Calculated properties

Within HISS, AgBa$_{2}$PO$_{6}$ in I4/m is found to have a theoretical VBM–CBM gap of 1.95 eV.
Within PET-OMat-S (machine-learned potential), ZnCsAs in P6$_{3}$/mmc is found to have a mean atomic volume of 32.1 Å³/atom.
Within r²SCAN+D3(BJ), thallium metaniobate (TlNbO$_{3}$) in R3m is found to have a low-frequency dielectric constant of 31.0.
Within PBEsol, In$_{2}$ScTe$_{2}$S$_{2}$ in Cm is found to have a mean atomic volume of 25.9 Å³/atom.
Within B3LYP, KCsH$_{2}$ in R3m is found to have a mean atomic volume of 28.4 Å³/atom.
Zn$_{3}$Hg$_{4}$CdSe$_{8}$ in R3m was studied in PBEsol, where its VRH shear modulus G equals 17.60 GPa, its VRH Young's modulus equals 47.69 GPa, its c$_{11}$ equals 79.58 GPa, its c$_{12}$ equals 40.34 GPa, its c$_{13}$ equals 39.61 GPa and its c$_{33}$ equals 97.11 GPa.
Experimentally, P (fibrous red phosphorus, P-1) at ambient pressure has a band gap of 1.9 eV. Within DD-r²SCANH, white P in P-1 (at 1.5 GPa) is found to have a theoretical direct band gap of 3.719 eV.
Within r2SCAN, B$_{4}$PAsSb$_{2}$ in Amm2 (+1.5% biaxial strain in the (010) plane) is found to have a lowest Γ-point phonon frequency excluding acoustic modes (imaginary reported as negative) of 99.75 cm^-1, an isotropic average of the lattice thermal conductivity tensor at 300 K of 131.9 W m⁻¹ K⁻¹ and an average κ$_{L}$ at 300 K (isotopically pure) of 152.5 W m⁻¹ K⁻¹.
Within PBEsol, HfCs$_{2}$Cl$_{4}$Br$_{2}$ in I4/mmm is found to have a bulk elastic modulus of 11 GPa.
Within r2SCAN, barium tetrathiophosphate (Ba$_{3}$P$_{2}$S$_{8}$) in R$\bar{3}$m is found to have a mean atomic volume of 25.6 Å³/atom.
Lu2Ni2Ga in Immm was studied in PBEsol, where its lowest Γ-point phonon frequency excluding acoustic modes (imaginary reported as negative) equals 109.3 cm^-1.
FeAlSc$_{6}$O$_{2}$ in Fm$\bar{3}$m was studied in r2SCAN, where its theoretical VBM–CBM gap equals 0.00 eV.
Within SevenNet-l3i5 (machine-learned potential), Y$_{2}$CaTe$_{3}$ in P$\bar{3}$m1 is found to have a bulk elastic modulus of 44 GPa.
Mn4Al4Si3Ge in I4mm was studied in LDA, where its net spin moment equals 0.59 Bohr magnetons per atom.
CrSnInF$_{6}$ in P3 was studied in rVV10, where its c$_{44}$ equals 13.53 GPa, its maximum local spin moment equals 2.492 μB and its polycrystalline Poisson's ratio ν (Hill average) equals 0.275.
Measurements on AgGaSe2 (chalcopyrite, I-42d) find a band gap of 1.83 eV (300 K). Within LDA, AgGaSe2 in R-3m is found to have a theoretical VBM–CBM gap of 0.00 eV.
RuCs$_{2}$Br$_{5}$Cl in I4mm was studied in PBEsol, where its theoretical VBM–CBM gap equals 0.00 eV.
Within vdW-DF-cx, solid hydrogen peroxide (HO) in P4$_{1}$2$_{1}$2 (at 2 GPa) is found to have a lowest Γ-point phonon frequency excluding acoustic modes (imaginary reported as negative) of 124.1 cm^-1.
Within HSE06, Al$_{3}$In$_{2}$As$_{5}$ in I$\bar{4}$m2 (at 3 GPa) is found to have a theoretical direct band gap of 1.943 eV.
Within rev-vdW-DF2, POCl in P4/nmm is found to have a mean atomic volume of 14.5 Å³/atom.
ScGaAl2N4 in R3m was studied in LAK, where its m$_{h}$* (harmonic average over directions) equals 0.767 m_e.
ZrTaN in P4/nmm was studied in r2SCAN, where its lowest Γ-point phonon frequency excluding acoustic modes (imaginary reported as negative) equals 89.45 cm^-1.
Within r²SCAN+rVV10+SOC, SbS2 in C2/m is found to have a mean atomic volume of 23.3 Å³/atom.
NaLiSe in P4/nmm was studied in HSE06, where its theoretical direct band gap equals 3.463 eV.